Calculated properties

According to r2SCAN + transition-state theory with r2SCAN vibrations, ZrSi2 (Cmcm) (0.2 at.% excess Si) (remark: this method missed its lab check on diffusion in compounds; a lower path may exist) has an activation energy for net-transport (non-tracer) diffusion of whole formula units along the b axis at 300 °C of 4.95 eV, a log10 Db of whole formula units (Db in cm²/s, net transport along b, not tracer) at 100 °C of -69.4, a log10 Db of whole formula units (Db in cm²/s, net transport along b, not tracer) at 300 °C of -46.0, a log10 Db of whole formula units (Db in cm²/s, net transport along b, not tracer) at 400 °C of -39.5, a b-axis D0 of the net-transport diffusivity of complete formula units, not tracer of 0.004 cm²/s and a diffusional activation volume, net transport of stoichiometric formula units rather than tracer, b direction of 0.36 atomic volumes.
At the RPBE + transition-state theory with r2SCAN vibrations level, orthorhombic ScSi (Cmcm) (stoichiometric composition) (remark: the same calculation in r2SCAN missed its lab check on diffusion in compounds; a lower path may exist) shows an Ea(Df.u., ∥ c, 300 °C) for net transport of whole formula units, non-tracer of 4.03 eV, a lg(D∥c/(cm²/s)) for net, non-tracer transport of complete formula units, T = 100 °C of -54.5, a lg(D∥c/(cm²/s)) for net, non-tracer transport of complete formula units, T = 300 °C of -35.5 and a lg(D∥c/(cm²/s)) for net, non-tracer transport of complete formula units, T = 400 °C of -30.2.
According to PBEsol + transition-state theory with r2SCAN vibrations, cubic AuAl2 (Fm-3m) (Al-rich by 0.2 at.%) (remark: the same calculation in r2SCAN missed its lab check on diffusion in compounds; a lower path may exist) has a diffusion activation energy Q at 300 °C for net transport of entire formula units (not tracer diffusion) of 2.49 eV, a log10 D of whole formula units (D in cm²/s, net transport, not tracer) at 100 °C of -35.3, a log10 D of whole formula units (D in cm²/s, net transport, not tracer) at 300 °C of -23.6 and a log10 D of whole formula units (D in cm²/s, net transport, not tracer) at 400 °C of -20.4.
According to r2SCAN + transition-state theory with r2SCAN vibrations, orthorhombic HfSi (Pnma) (Si-rich by 0.2 at.%) (remark: this method missed its lab check on diffusion in compounds; a lower path may exist) has an Arrhenius activation energy of the a-axis mass-transport diffusion coefficient of complete formula units (not a tracer coefficient) at 300 °C of 4.19 eV, a log10 of the mass-transport (not tracer) diffusion coefficient of whole formula units in cm²/s at 100 °C along the a axis of -60.4, a log10 of the mass-transport (not tracer) diffusion coefficient of whole formula units in cm²/s at 300 °C along the a axis of -40.7, a log10 of the mass-transport (not tracer) diffusion coefficient of whole formula units in cm²/s at 400 °C along the a axis of -35.2, a D0 for net transport of whole formula units (not tracer), ∥ a of 0.0002 cm²/s and an activation volume of the non-tracer, net-transport diffusivity of entire formula units in the [100] direction of 1.27 atomic volumes.